Computed values

According to DFT-PBEsol, Sc2FeTl4Sn2 [I4/mmm] has a mass per unit volume of 9.610 g cm⁻³, a mean nearest-neighbor separation of 2.779 Å, an a-axis lattice constant of 4.457 Å, a c lattice constant of 20.89 Å and a mean Tl-site bond distance (CN = 3) of 2.820 Å.
According to DFT-PBEsol, B1 indium nitride (-1.6% (001) biaxial strain) has a mass per unit volume of 8.663 g cm⁻³, a mean nearest-neighbor separation of 2.288 Å, a distance from indium to the closest atom in its first coordination shell of 2.288 Å, a longest In–neighbour distance in the first coordination sphere of 2.359 Å and a lattice strain perpendicular to the (001) planes of 1.454 %. As measured, unstrained InN (hexagonal, P63mc) has a density of 6.88 g/cm³ (298 K).
According to DFT (r2SCAN), nickel silver sulfide (Ni2AgS4) [P2/m] has a mass per unit volume of 4.916 g cm⁻³, a mean nearest-neighbor separation of 2.270 Å, an a-axis lattice constant of 6.000 Å, a b-axis length of 6.957 Å, a c lattice constant of 6.439 Å and an angle between the a and c axes of the conventional cell of 117.3 degrees.
At the DFT (r2SCAN) level, intermetallic Fe4Ni3Pt2 [Imm2] shows a mass per unit volume of 11.70 g cm⁻³, a mean nearest-neighbor separation of 2.522 Å, an a-axis lattice constant of 3.600 Å, a b-axis length of 7.964 Å, a c lattice constant of 7.820 Å and a mean Ni-site bond distance (CN = 12) of 2.579 Å.
According to DFT-PBEsol, intermetallic Pt5Ni7 [Pmmm] has a mass per unit volume of 15.35 g cm⁻³, a mean nearest-neighbor separation of 2.509 Å, an a-axis lattice constant of 3.670 Å, a b-axis length of 5.229 Å, a c lattice constant of 7.817 Å and a shortest interatomic distance involving Pt of 2.463 Å.
According to DFT (r2SCAN), intermetallic CuIr7 [Fm-3m] (-1% (001) biaxial strain) has a mass per unit volume of 21.13 g cm⁻³, a mean nearest-neighbor separation of 2.677 Å, a distance from copper to the closest atom in its first coordination shell of 2.677 Å, a longest Cu–neighbour distance in the first coordination sphere of 2.705 Å and a lattice strain perpendicular to the (001) planes of 1.041 %.
According to r2SCAN+D3(BJ), CuNCO [R-3] has a mass per unit volume of 3.557 g cm⁻³, a mean nearest-neighbor separation of 1.380 Å, an a-axis lattice constant of 13.67 Å, a c lattice constant of 5.482 Å and a mean Cu-site bond distance (CN = 2) of 1.932 Å.
At the DFT (r2SCAN) level, aluminum chromium nickel carbide (AlCrNi2C) [P4/mmm] shows a mass per unit volume of 6.373 g cm⁻³, a mean nearest-neighbor separation of 2.049 Å, an a-axis lattice constant of 3.784 Å, a c lattice constant of 3.793 Å and a mean Cr-site bond distance (CN = 2) of 1.896 Å.
At the DFT (r2SCAN) level, intermetallic FeNiPt6 [I4/mmm] shows a mass per unit volume of 18.46 g cm⁻³, a mean nearest-neighbor separation of 2.654 Å, an a-axis lattice constant of 3.887 Å, a c lattice constant of 15.30 Å and a mean Ni-site bond distance (CN = 12) of 2.664 Å.
According to DFT (r2SCAN), AlBNSb [P3m1] has a mass per unit volume of 4.793 g cm⁻³, a mean nearest-neighbor separation of 1.986 Å, an a-axis lattice constant of 3.248 Å, a c lattice constant of 19.75 Å and an average distance from the Sb site to its first coordination shell of 2.517 Å.
At the DFT (r2SCAN) level, intermetallic YSc4Ir5 [P4/mmm] (+0.8% (001) biaxial strain) shows a mass per unit volume of 11.71 g cm⁻³ and a mean nearest-neighbor separation of 2.803 Å.
According to DFT (r2SCAN), Al2InB2Sb4P [Imm2] has a mass per unit volume of 4.945 g cm⁻³, a mean nearest-neighbor separation of 2.340 Å, an a-axis lattice constant of 4.037 Å, a b-axis length of 20.53 Å, a c lattice constant of 5.741 Å and a mean P-site bond distance (CN = 4) of 2.444 Å.
At the DFT-PBEsol level, Cu2SnSeS2 [Cc] shows a mass per unit volume of 5.232 g cm⁻³, a mean nearest-neighbor separation of 2.308 Å, an a-axis lattice constant of 6.714 Å, a b-axis length of 11.60 Å, a c lattice constant of 6.731 Å and an angle between the a and c axes of the conventional cell of 109.6 degrees.
According to DFT (r2SCAN), strontium tantalum oxide (Sr6TaO8) [Fm-3m] (-1% (001) biaxial strain) has a mass per unit volume of 5.299 g cm⁻³, a mean nearest-neighbor separation of 2.293 Å, a distance from oxygen to the closest atom in its first coordination shell of 2.015 Å, a longest O–neighbour distance in the first coordination sphere of 2.566 Å and a lattice strain perpendicular to the (001) planes of 0.645 %.
At the DFT-PBEsol level, calcium copper cadmium phosphide (Ca3Cu2Cd2P4) [P-3m1] shows a mass per unit volume of 4.611 g cm⁻³, a mean nearest-neighbor separation of 2.590 Å, an a-axis lattice constant of 4.105 Å, a c lattice constant of 14.71 Å and a mean Cd-site bond distance (CN = 4) of 2.608 Å.
At the DFT-PBEsol level, Ni9ZnSi2 [P4/mmm] shows a mass per unit volume of 8.527 g cm⁻³, a mean nearest-neighbor separation of 2.425 Å, an a-axis lattice constant of 3.483 Å, a c lattice constant of 10.43 Å and a mean Si-site bond distance (CN = 12) of 2.445 Å.
According to DFT (r2SCAN), barium gold mercury antimonide (Ba3Au2Hg2Sb4) [P-3m1] has a mass per unit volume of 8.009 g cm⁻³, a mean nearest-neighbor separation of 3.019 Å, an a-axis lattice constant of 4.817 Å, a c lattice constant of 17.48 Å and an average distance from the Ba site to its first coordination shell of 3.772 Å.
At the HSE06+D3 level, scandium iodide [Cmcm] shows a mass per unit volume of 4.390 g cm⁻³, a mean nearest-neighbor separation of 2.902 Å, an a-axis lattice constant of 3.788 Å, a b-axis length of 14.16 Å, a c lattice constant of 12.01 Å and a shortest interatomic distance involving Sc of 2.901 Å. Experimentally, ScI3 (R-3) has a density of 4.7 g/cm³.
According to DFT-PBEsol, Ge3Sn2S3Te2 [Cm] has a mass per unit volume of 5.600 g cm⁻³, a mean nearest-neighbor separation of 2.651 Å, an a-axis lattice constant of 7.168 Å, a b-axis length of 4.045 Å, a c lattice constant of 16.62 Å and an angle between the a and c axes of the conventional cell of 96.94 degrees.
According to DFT-PBEsol, intermetallic MnVRh10 [Imm2] (remark: not the ground state) has a mass per unit volume of 11.81 g cm⁻³, a mean nearest-neighbor separation of 2.628 Å, an a-axis lattice constant of 8.035 Å, a b-axis length of 8.552 Å, a c lattice constant of 4.645 Å and a mean Mn-site bond distance (CN = 12) of 2.663 Å.
According to DFT-PBEsol, intermetallic WPd3 [Pm-3m] has a mass per unit volume of 14.24 g cm⁻³, a mean nearest-neighbor separation of 2.747 Å, an a-axis lattice constant of 3.886 Å and a mean W-site bond distance (CN = 12) of 2.747 Å.
At the hybrid DFT (HSE06) level, Li2InGaSSe3 [P1] shows a mass per unit volume of 4.061 g cm⁻³, a mean nearest-neighbor separation of 2.400 Å, an a-axis lattice constant of 5.822 Å, a b-axis length of 5.884 Å, a c lattice constant of 6.918 Å and a mean Ga-site bond distance (CN = 4) of 2.384 Å.
At the DFT-PBEsol level, lead tin magnesium telluride (Pb2SnMgTe4) [C2/m] shows a mass per unit volume of 7.159 g cm⁻³, a mean nearest-neighbor separation of 3.066 Å, an a-axis lattice constant of 14.79 Å, a b-axis length of 4.440 Å, a c lattice constant of 7.655 Å and an angle between the a and c axes of the conventional cell of 99.73 degrees.
At the DFT (r2SCAN) level, Pd4NiCoSn2 [Pmmm] shows a mass per unit volume of 10.74 g cm⁻³, a mean nearest-neighbor separation of 2.718 Å, an a-axis lattice constant of 3.923 Å, a b-axis length of 3.924 Å, a c lattice constant of 7.843 Å and a mean Co-site bond distance (CN = 12) of 2.730 Å.